Calculated properties

| Compound | System | Functional | Remark | Calculated bandgap shift upon doping, measured between the host-like band edges [eV] |
|---|---|---|---|---|
| F-43m GaP host with selenium incorporated at 1.56% of the phosphorus lattice positions (3.9×10²⁰ cm⁻³) | periodic array of neutral dopants, at the undoped r2SCAN lattice, no spin-orbit coupling | LAK on r2SCAN geometries | the same calculation in HSE06 missed its lab check | -0.010 |